Computed values

| compound | symmetry | functional | volume [Å³/atom] |
|---|---|---|---|
| Li2MoO6Tc | R3, No. 146 | r2SCAN+U | 10 |
| O3TaTi | P1, No. 1 | r2SCAN+U | 12 |
| Be4P2S | R-3m, No. 166 | r2SCAN+rVV10 | 14 |
| AgCa4MgSi2 | I4/mcm, No. 140 | DFT (r2SCAN) | 24 |